{"formula": "beta-silicon nitride", "case": "As_N defect, 6h position of the nitrogen sublattice, uncharged, arsenic off the lattice site after relaxation, 1×10^20 defects per cm³", "xc": "HSE06 (partly with r²SCAN force constants) + T-matrix and Boltzmann transport", "remark": "the same calculation in r2SCAN missed its lab check; this method makes the pure crystal's conductivity far too high", "mode-averaged phonon scattering rate at 2 THz due solely to defect-induced mass disorder [ns⁻¹]": 0.80, "mode-averaged phonon scattering rate at 3 THz due solely to defect-induced mass disorder [ns⁻¹]": 11, "mode-averaged phonon scattering rate at 4 THz due solely to defect-induced mass disorder [ns⁻¹]": 77, "mode-averaged phonon scattering rate at 6 THz due solely to defect-induced mass disorder [ns⁻¹]": 110, "mode-averaged phonon scattering rate at 8 THz due solely to defect-induced mass disorder [ns⁻¹]": 73, "mode-averaged phonon scattering rate at 12 THz due solely to defect-induced mass disorder [ns⁻¹]": 58}
{"formula": "the reaction SiHF* → SiF* + H* on Ni-terminated δ-Ni2Si(100) (axes b < a < c)", "xc": "harmonic transition-state theory on rev-vdW-DF2", "remark": "this method missed its lab check on barriers", "log10 of the forward rate constant in s⁻¹ at 200 °C": 11.3, "log10 of the forward rate constant in s⁻¹ at 300 °C": 11.7, "log10 of the forward rate constant in s⁻¹ at 400 °C": 12.0, "log10 of the reverse rate constant in s⁻¹ at 300 °C, per site at unit coverages": 12.5}
{"formula": "P21/c HfO2 with 3.12% of the cations replaced by Ba, charge-balanced by O vacancies at 1.56% site concentration", "case": "lattice-matched to the polar phase's (001) plane under +1% biaxial strain, own minimum-energy orientation, cation disorder from a single Hf31BaO63 SQS", "xc": "HSE06 on r²SCAN+rVV10 geometries", "remark": "not checked against measurements", "highest occupied electronic level measured from that of the polar Pca2_1 film, with energies lined up at the anions [eV]": -0.01, "E_CBM − E_CBM(polar Pca21 film), aligned at the anions [eV]": 0.17}
{"formula": "wurtzite AlN co-doped with Li (8.33% of cation sites) and Si (16.7% of cation sites)", "case": "no applied stress, one SQS realization with cell contents Al36Si8Li4N48", "xc": "GGA-PBEsol", "remark": "not checked against measurements", "unit-cell dimension a [Å]": 3.091, "lattice constant c [Å]": 4.958}
{"formula": "thermal ALD of RhAl on Al/Rh-terminated RhAl(110) from [RhCl(CO)2]2, then AlI3, then H2", "case": "doses: 10 Pa for 2 s then 100 Pa for 10 s then 100 Pa for 10 s, with 5 s purges", "xc": "a mean-field microkinetic model on RPBE//rev-vdW-DF2 (worse than guessing on published processes)", "remark": "this model missed its lab check; growth from the precursor alone may be false; the model has no sink for the precursor's carbon, so any that stays limits growth; unlimited, CVD-like growth from an endless supply of gas; the amount may depend on the film's assumed reach", "net growth per cycle of aluminum at a deposition temperature of 400 °C [atoms/nm²]": 120, "net growth per cycle of rhodium at a deposition temperature of 400 °C [atoms/nm²]": 120}
{"formula": "(110)-oriented germanium with hydrogen surface termination outside the reaction site", "case": "band of the bend of SiH bonded to two Cl and Ge (the lower in wavenumber of 2 such; one mode per cell) at the reacting site after the step SiH2Cl2(g) → SiHCl2* + H* (at two bonded surface atoms (bare Ge and bare Ge)), 1.4 nm² per periodic cell", "xc": "rev-vdW-DF2", "remark": "the product may have lower forms", "harmonic vibrational frequency [cm⁻¹]": 707}
{"formula": "4H-silicon carbide", "case": "Ga_C defect, 4H phase, 1×10²⁰ cm⁻³ defects on C h sites, charge state -1, without free-carrier scattering, orientationally averaged", "xc": "r²SCAN + T-matrix and Boltzmann transport", "remark": "this method missed its lab check on dopants that give free carriers; the defect's scattering is probably a little low", "lattice thermal conductivity κL at 200 K [W/(m·K)]": 290, "lattice thermal conductivity κL at 400 K [W/(m·K)]": 129, "lattice thermal conductivity κL at 600 K [W/(m·K)]": 88.4}
{"formula": "gas-phase conversion of Zn(C2H5)2 to Zn(C2H5)Cl via protonolysis by HCl with release of C2H6", "xc": "PW6B95-D3(BJ)//ωB97X-D3(BJ)", "remark": "the same calculation in ωB97M-V missed its lab check on activation energies", "enthalpic barrier at 298 K from infinitely separated reactants along the singlet reaction path [kJ/mol]": 19.1}
{"formula": "wurtzite AlN with Zn on 25% of the cation sites and Zr on 25% of the cation sites", "case": "stress-free, one quasi-random Al24Zn12Zr12N48 cell, lowest unconstrained path found for polarization reversal in 48 formula units", "xc": "DFT-LDA", "remark": "not checked against measurements", "polarization switching barrier [meV per formula unit]": 59.9}
{"formula": "surface reaction TiF4* + AlCl3* → AlCl3F* + TiF3* on the Al-terminated γ-TiAl(110) surface", "xc": "harmonic transition-state theory on optB88-vdW//rev-vdW-DF2", "remark": "the same calculation in rev-vdW-DF2 missed its lab check on barriers", "log10 of the forward rate constant in s⁻¹ at 200 °C, per site at unit coverages": 3.5, "log10 of the forward rate constant in s⁻¹ at 300 °C, per site at unit coverages": 5.1, "log10 of the forward rate constant in s⁻¹ at 400 °C, per site at unit coverages": 6.3, "log10 of the reverse rate constant in s⁻¹ at 300 °C, per site at unit coverages": 12.3}
{"formula": "gas-phase reaction MoF6 + Si(NH2)3 → MoF5 + SiF(NH2)3", "case": "second reactant: a molecular model of a K centre, which is a threefold Si with an unpaired electron; surface modeled: silicon nitride", "xc": "PBE0-D3(BJ)//ωB97X-D3(BJ)", "remark": "not checked against measurements; the pair has a much lower bound form, so the molecule may stay on the site instead", "enthalpy of reaction at 298 K [kJ/mol]": -308.5}
{"formula": "gas-phase reaction Si(OCH3)3(CH2CH2CH3) + Si(CH3)(OSiH3)3 → Si(CH3)(OCH3)2(CH2CH2CH3) + Si(OCH3)(OSiH3)3", "case": "second reactant: a molecular model of a methyl; surface modeled: a low-k organosilicate", "xc": "r²SCAN-D4//ωB97X-D3(BJ)", "remark": "not checked against measurements", "enthalpy of reaction at 298 K [kJ/mol]": 4.5}
{"formula": "non-crystalline In–Ga–Zn oxide with [In]:[Ga]:[Zn] = 2:1:2", "case": "In atom (bonded to 6 O; 3.41 Å from the defect) at interstitial H (charge +1; as a hydroxyl; nearest metals In at 2.6 Å, In at 2.7 Å, Zn at 2.7 Å, Zn at 2.8 Å and Zn at 3.0 Å)", "xc": "r2SCAN meta-GGA", "remark": "such values missed their lab check, which had only other elements; a learned potential made the glass", "¹¹⁵In NMR quadrupolar coupling parameter C_Q [MHz]": 159, "electric field gradient asymmetry parameter": 0.12}
{"formula": "reaction HCOOH* → HCO* + OH* on Ru(0001) precovered with 1.9 (EtCp) per nm²", "case": "slab cell with a surface area of 1.59 nm²", "xc": "harmonic transition-state theory on rev-vdW-DF2", "remark": "this method missed its lab check on clean surfaces' barriers; an adsorbed state may be short-lived", "log10 of the reverse rate constant in s⁻¹ at 300 °C, per site at unit coverages": 6.7}
{"formula": "Al vacancy at the C15-Al2Ca(100) surface with Ca termination", "case": "unreconstructed, termination with the lowest surface energy", "xc": "PBEsol + transition-state theory with r²SCAN vibrations", "remark": "the same calculation in r2SCAN missed its lab check on pure metals' adatoms; its lowest form is Ca vacancy plus Ca on Al's site; this ideal face wouldn't be stable in equilibrium", "log₁₀ defect diffusivity (cm²/s) at 300 °C along the faster of two perpendicular in-plane axes": -7.5, "log10 of the surface mass-transport diffusivity δD (cm³/s) at 100 °C along the faster of two perpendicular surface axes of the stoichiometric crystal": -24.1, "log10 of the surface mass-transport diffusivity δD (cm³/s) at 300 °C along the faster of two perpendicular surface axes of the stoichiometric crystal": -18.7, "log10 of the surface mass-transport diffusivity δD (cm³/s) at 400 °C along the faster of two perpendicular surface axes of the stoichiometric crystal": -17.2}
{"formula": "non-crystalline In–Ga–Zn oxide with [In]:[Ga]:[Zn] = 5:1:3", "case": "O atom (neighbours In at 2.13 Å (which has 5 O), Zn at 2.14 Å (5 O), In at 2.19 Å (6 O), In at 2.41 Å (6 O); 3.87 Å from the defect) at interstitial H (charge -1; as H on metal; nearest metals In at 2.0 Å, In at 2.1 Å, In at 2.3 Å, Zn at 2.8 Å and Ga at 3.4 Å)", "xc": "HSE06 ΔSCF on r²SCAN geometries", "remark": "not checked against measurements; a learned potential made the glass; usually not the lowest form at this charge; without the cell's charged background, about 0.2 eV higher per unit of positive charge", "O 1s core-level binding energy shift relative to the O average in the defect-free film [eV]": -0.64}
{"formula": "reaction Nb(CH3O)* → Nb* + CH3O* on Si-terminated NbSi2(10-12)", "xc": "r²SCAN+rVV10//rev-vdW-DF2", "remark": "the same calculation in rev-vdW-DF2 missed its lab check; the surface itself rearranges; a much lower path may exist; an earlier saddle may be higher", "barrier height from the adsorbed reactant to the transition state [eV]": 1.11}
{"formula": "gaseous Mo(CNMe)", "case": "name: (methyl isocyanide)molybdenum", "xc": "B2GP-PLYP-D3(BJ)//ωB97X-D3(BJ)", "remark": "not checked against measurements; spin-contaminated", "vertical electron detachment energy of the anion [eV]": 0.76}
{"formula": "Si(111), with one H on each top Si atom", "case": "reaction Si-H* + SiH3(NiPr2) → Si-SiH3* + HNiPr2 (ligand exchange on a hydrogen-ended surface), 1.15 nm² cell", "xc": "HSE06-D3(BJ)//r²SCAN+rVV10", "remark": "not checked against measurements", "E_ads before reaction (negative = bound) [eV]": -0.55, "energy of reaction ΔEr (reactants and products both separated) [eV]": -0.21, "energy of reaction with all products still adsorbed, relative to the isolated reactants [eV]": -0.55, "gaseous product desorption energy [eV]": 0.34}
{"formula": "formation of SiH3N(CH2)(CH3) and CH4 from SiH3N(CH3)2 and CH3 via gas-phase abstraction", "xc": "ωB97X-D3(BJ)", "ΔSr(T = 298 K, P = 1 bar) [J/(mol K)]": 2.7, "ΔZPE of reaction [kJ/mol]": 3.2}
{"formula": "O interstitial in amorphous Ga-Zn-O (Ga:Zn = 1:5)", "case": "site relaxing to a peroxide at q = 0, d(O–Zn) = 1.94, 2.00 Å on the first O and 1.96, 1.97 Å on the second, EF = E_CBM, μ_O = ½E(O2)", "xc": "DD-PBE0", "remark": "a learned potential made the glass; not checked against measurements, and a related check on crystals missed; a single hole may be bound too weakly; one site in one model", "formation energy in charge state -1 [eV]": -0.56}
{"formula": "HfF4(100) + 1 HfF4 unit", "case": "ligand transfer F* + HCl → Cl* + HF, which hands Cl to the added Hf atom (originally bonded to 6 F), 1.52 nm² slab cell", "xc": "r²SCAN+rVV10", "Bader charge of the reacting Hf at the TS [e]": 2.87, "Bader charge of the reacting F at the TS [e]": -0.70, "Bader charge of the reacting H at the TS [e]": 0.54, "Bader charge of the reacting Cl at the TS [e]": -0.52}
{"formula": "reaction acac* → CH3C(CH)O* + CH3CO* on Ir(211)", "case": "acac: acetylacetonate", "xc": "optB88-vdW//rev-vdW-DF2", "remark": "not checked against measurements", "reaction energy with each species adsorbed separately [eV]": -0.56}
{"formula": "•N≡Ga3 center near the interface of HfO2 on GaN(0001)", "case": "1.1 Å into the GaN from interface 2, the N face, (000-1), of GaN against HfO2, total charge 0, reaction: N• + H2 → N-H + H", "xc": "RPBE", "remark": "one path at one site in one model; the released atom ends up bonded, not free; no saddle lies above both ends; not checked against measurements", "reverse activation energy [eV]": 0.90}